First-principles data

- La3H3I2ClBr3 (Cm): r2SCAN+D3(BJ) mean distance d_avg of the 3 nearest atoms from the La site 2.381 Å